{"formula": "free-standing α-PbO2-type (Pbcn) GeO2(001) slab with 6 cation layers", "case": "4.3 × 5.3 × 4.8 Å cell setting, 2×1 lateral supercell, uptake of 2 H2O per 46 Å² of each surface", "xc": "r²SCAN+rVV10", "remark": "not checked against measurements", "energy relative to bulk rutile (P42/mnm) and isolated H2O at 0 K [meV per cation]": 244.0, "bulk energy of the corresponding polymorph with respect to rutile (P42/mnm) [meV per cation]": 99.7}